* Ga2VO4 (#91), temperature: 300: r2SCAN+U 4-phonon to total scattering rate ratio τ_4ph⁻¹/τ_tot⁻¹ for heat-carrying modes (phonon BTE, r2SCAN+U, 300 K) 2.4 %, MFP above which phonons contribute half of κL at room temperature from the Boltzmann transport equation with r²SCAN+U 180.8 nm
* ordered Mg0.75Zn0.25Se (#121): r2SCAN, harmonic r2SCAN phonon cutoff frequency ω_max 339 1/cm, DFT (r2SCAN) frequency of the lowest-lying period-doubling lattice mode (imaginary taken as negative) 54 1/cm, ratio of the upper to the lower edge of the first phononic band gap (r2SCAN, 1 if gapless) 1.063
* ZnInAsTe (#160): rev-vdW-DF2 volumetric mass density 5.47 g cm⁻³, signed distance to the hull of all other phases (positive above) 9 meV atom⁻¹
* PrY3S6 (#11): HSE06 (remark: 4f levels left out) calculated energy band gap 1.81 eV
* La2Hg3Sn3 (#47): r2SCAN, harmonic lowest zone-center optical phonon frequency from r2SCAN (imaginary modes shown as negative) 29 1/cm, maximum Γ-point phonon frequency ω_max (r²SCAN, no non-analytic term correction) 142 1/cm, DFT (r2SCAN) frequency of the lowest-lying period-doubling lattice mode (imaginary taken as negative) -17 1/cm, largest imaginary phonon frequency (r2SCAN, given as negative, 0 if none) -17 1/cm, highest frequency in the r²SCAN phonon dispersion 151 1/cm
* Sr4SnN4 (#2): strained cells' stresses (r2SCAN+U) longitudinal modulus M passed to AMSET 120 GPa
* LiSb2Te4 (#166): PBEsol with the coupling to phonons, with spin-orbit coupling Sommerfeld constant γ calculated with spin-orbit interaction 10.12 mJ/(mol K²)
* In2TiO5(013) surface (#62): r²SCAN E_surf 1.09 J/m^2
* Cd2Zn2TeS3 (#5): AMSET without the carriers' screening of phonons (r2SCAN's bands fitted to HSE06's, with spin-orbit coupling) relative contribution of polar optical phonons to hole scattering in the pure crystal at 600 K 95 %, AMSET peak σS² along the most favorable axis divided by σS² along the least favorable axis at equal p-type doping and 600 K 1.1, p-type PF_max (AMSET, best axis, 600 K) 8.1 μW/(cm K²), AMSET-predicted p-type electrical conductivity at a carrier density of 10¹⁹ cm⁻³ and T = 600 K 14 S/cm, μp from AMSET at 600 K and 10¹⁹ holes/cm³ 9 cm²/Vs
* Cu3Cr4Te8 (#44): r²SCAN maximum local moment m_max 3.14 Bohr magnetons, net magnetization 0.37 T, absolute value of the spin polarization at EF 37 %, energy by which FM order is favored over the best competing order 16 meV per magnetic atom
* LaTiSbO6 (#149): Boltzmann equation in r2SCAN Wigner coherence term as a fraction of the total lattice thermal conductivity at room temperature (r2SCAN, Boltzmann transport) 4.89 %, highest-to-lowest directional ratio of lattice thermal conductivity κl at room temperature obtained by solving the BTE with r2SCAN force constants 1.24, 300 K lattice thermal conductivity (LTC) in the lowest-κ direction from r2SCAN Boltzmann transport calculations 4.29 W/m-K, average phonon linewidth-to-frequency ratio at room temperature from the Boltzmann transport equation with r2SCAN 2.02 %, r2SCAN BTE lattice thermal conductivity at room temperature, averaged over x, y and z 4.97 W/m-K, r²SCAN κl,avg at room temperature and grain size d = 20 nm 2.69 W/m-K
* CoPd2 (#141): r²SCAN maximum local moment m_max 2.28 Bohr magnetons, net magnetization 0.78 T, absolute value of the spin polarization at EF 62 %, energy by which FM order is favored over the best competing order 37 meV per magnetic atom